Simulation summary

| Compound | Case | Theory | Remark | Result |
|---|---|---|---|---|
| tetragonal P42/nmc Hf0.5Zr0.5O2 co-doped with La on 6.25% of cation sites and Cl on 3.12% of anion sites | stress-free, one quasi-random Hf15Zr15La2O62Cl2 cell | r²SCAN+rVV10 | the tetragonal cell is distorted, and is tetragonal only on average | average dynamical charge of La, Born (transverse) 4.33 e; average dynamical charge of Hf, Born (transverse) 5.24 e; average dynamical charge of Zr, Born (transverse) 5.29 e; average dynamical charge of Cl, Born (transverse) -1.23 e; average dynamical charge of O, Born (transverse) -2.65 e |
| polar o-HfO2 co-doped on the cation sublattice with La (3.12%) and P (3.12%) | stress-free, one quasi-random Hf30LaPO64 cell | r²SCAN+rVV10 | - | average dynamical charge of La, Born (transverse) 4.31 e; average dynamical charge of Hf, Born (transverse) 5.20 e; average dynamical charge of P, Born (transverse) 4.11 e; average dynamical charge of O, Born (transverse) -2.57 e |